Computed values

Crystal	Symmetry	Functional	Result
La3CF5	C2/c	DFT-r2SCAN	nearest neighbours (La–C) 2.31 Å; nearest neighbours (La–F) 2.50 Å
HfSbTe4	C2/m	r²SCAN+rVV10	nearest neighbours (Hf–Te) 2.88 Å; nearest neighbours (Sb–Te) 2.99 Å
YRh2Bi	P4/mmm	DFT-r2SCAN	nearest neighbours (Rh–Bi) 2.94 Å; nearest neighbours (Y–Rh) 2.94 Å
MnAu4In	P4/mmm	DFT-r2SCAN	nearest neighbours (Au–Au) 2.73 Å; nearest neighbours (Mn–Au) 2.83 Å; nearest neighbours (Au–In) 2.91 Å
Sc2RhCu	Fm-3m	DFT-r2SCAN	nearest neighbours (Sc–Cu) 2.79 Å; nearest neighbours (Sc–Rh) 2.79 Å
ZrTi2S	Pnma	DFT-r2SCAN	nearest neighbours (Ti–S) 2.49 Å; nearest neighbours (Zr–S) 2.65 Å
Ag8Zn2In	C2/m	DFT-r2SCAN	nearest neighbours (Ag–Zn) 2.75 Å; nearest neighbours (Ag–In) 2.87 Å
LiMo3O8	C2/m	r²SCAN+U	nearest neighbours (Mo–O) 1.71 Å; nearest neighbours (Li–O) 2.14 Å
NbV2B6	P6/mmm	DFT-r2SCAN	nearest neighbours (B–B) 1.70 Å; nearest neighbours (V–B) 2.34 Å; nearest neighbours (Nb–B) 2.37 Å
WMoSe3S	P3m1	r²SCAN+rVV10	nearest neighbours (W–S) 2.43 Å; nearest neighbours (Mo–Se) 2.52 Å; nearest neighbours (W–Se) 2.52 Å
ScNi2Cu3	P6/mmm	DFT-r2SCAN	nearest neighbours (Cu–Cu) 2.38 Å; nearest neighbours (Ni–Cu) 2.43 Å; nearest neighbours (Sc–Ni) 2.75 Å
Ac3MnGa2O9	C2/m	r²SCAN+U	nearest neighbours (Ga–O) 1.92 Å; nearest neighbours (Mn–O) 1.93 Å; nearest neighbours (Ac–O) 2.64 Å
MgInAlO4	P4122	DFT-r2SCAN	nearest neighbours (Al–O) 1.90 Å; nearest neighbours (In–O) 2.04 Å; nearest neighbours (Mg–O) 2.06 Å
Y3Mg3CuGa2	P-62m	DFT-r2SCAN	nearest neighbours (Mg–Cu) 2.78 Å; nearest neighbours (Mg–Ga) 2.83 Å; nearest neighbours (Y–Cu) 3.03 Å
LaCu4Ga6	P-6m2	DFT-r2SCAN	nearest neighbours (Cu–Ga) 2.48 Å; nearest neighbours (La–Ga) 3.19 Å
PdAg5Zn6	Immm	DFT-r2SCAN	nearest neighbours (Pd–Zn) 2.62 Å; nearest neighbours (Ag–Zn) 2.68 Å
Ni3Cu	I4/mmm	DFT-r2SCAN	nearest neighbours (Ni–Cu) 2.47 Å; nearest neighbours (Ni–Ni) 2.47 Å
AlSb	P42/mnm	r²SCAN+rVV10	nearest neighbours (Al–Sb) 2.65 Å
Ba2CuTaO6	Fm-3m	DFT-r2SCAN	nearest neighbours (Ta–O) 1.99 Å; nearest neighbours (Cu–O) 2.04 Å; nearest neighbours (Ba–O) 2.85 Å
Sc10Sn3As3	P-62m	DFT-r2SCAN	nearest neighbours (Sc–As) 2.75 Å; nearest neighbours (Sc–Sn) 2.81 Å; nearest neighbours (Sc–Sc) 2.84 Å
CaIrZnIn	C2/m	DFT-r2SCAN	nearest neighbours (Ir–Zn) 2.55 Å; nearest neighbours (Ir–In) 2.74 Å; nearest neighbours (Ca–Ir) 2.97 Å
YCr4Cm3O12	Pm	r²SCAN+U	nearest neighbours (Cr–O) 1.97 Å; nearest neighbours (Y–O) 2.26 Å; nearest neighbours (Cm–O) 2.31 Å
Mg2Ru5P3	Cmc21	DFT-r2SCAN	nearest neighbours (Ru–P) 2.28 Å; nearest neighbours (Mg–P) 2.51 Å; nearest neighbours (Mg–Ru) 2.68 Å
YScRhPd	F-43m	DFT-r2SCAN	nearest neighbours (Sc–Rh) 2.91 Å; nearest neighbours (Y–Pd) 2.91 Å; nearest neighbours (Y–Rh) 2.91 Å
SrMg2Zn2Ge2	R-3m	DFT-r2SCAN	nearest neighbours (Mg–Zn) 2.66 Å; nearest neighbours (Zn–Ge) 2.69 Å; nearest neighbours (Sr–Ge) 3.29 Å
C16H11Cl7CoN3	P-1	r²SCAN+rVV10	nearest neighbours (C–H) 1.08 Å; nearest neighbours (C–N) 1.33 Å; nearest neighbours (C–C) 1.39 Å; nearest neighbours (C–Cl) 1.71 Å; nearest neighbours (Co–N) 1.84 Å; nearest neighbours (Co–Cl) 2.25 Å
SrAgAu	Pnma	DFT-r2SCAN	nearest neighbours (Ag–Au) 2.80 Å; nearest neighbours (Sr–Au) 3.26 Å
Ca5Zn3	P4/mmm	DFT-r2SCAN	nearest neighbours (Ca–Zn) 3.15 Å
BaPdAuGa2	P4/nmm	DFT-r2SCAN	nearest neighbours (Pd–Ga) 2.61 Å; nearest neighbours (Au–Ga) 2.67 Å; nearest neighbours (Ba–Ga) 3.45 Å
PbCuNiF6	P-31c	r²SCAN+U	nearest neighbours (Ni–F) 2.01 Å; nearest neighbours (Cu–F) 2.02 Å; nearest neighbours (Pb–F) 2.47 Å
C12H12N2O4	Cc	r²SCAN+rVV10	nearest neighbours (H–O) 0.98 Å; nearest neighbours (H–N) 1.04 Å; nearest neighbours (C–H) 1.08 Å; nearest neighbours (C–O) 1.22 Å; nearest neighbours (C–C) 1.35 Å; nearest neighbours (C–N) 1.37 Å
TbPd2Ge2	I4/mmm	DFT-r2SCAN	nearest neighbours (Ge–Ge) 2.42 Å; nearest neighbours (Pd–Ge) 2.50 Å; nearest neighbours (Tb–Ge) 3.23 Å